Calculated properties

compound  symmetry  theory  remark  formation energy per atom [eV atom⁻¹]  lab value
orthorhombic ordered Hf0.75Ti0.25Si  Cmmm, orthorhombic  r2SCAN meta-GGA  doubtful: it includes the strain energy of another functional's geometry  -0.55  -
orthorhombic GePbCSn  Pmm2, orthorhombic  optB88-vdW  -  0.78  -
tetragonal CaF2 (calcium fluoride)  P4_2/mnm, tetragonal  SCAN  doubtful: it includes the strain energy of another functional's geometry  -4.14  CaF2 (fluorite, Fm-3m): formation enthalpy = -1228 kJ/mol (298.15 K)
trigonal Bi5SbSe4Te5  P3m1, trigonal  PBE+D3(BJ)  -  -0.28  -
monoclinic WSnSi  Cm, monoclinic  r2SCAN meta-GGA  -  0.24  -
orthorhombic ordered Si0.5Ge0.5  Imm2, orthorhombic  r2SCAN meta-GGA  -  0.01  -
GeSi3O8  C2  GGA-PBE  doubtful: it includes the strain energy of another functional's geometry  -2.40  -
HfZrAlN3  P3m1  SevenNet-l3i5 (machine-learned potential)  -  -1.47  -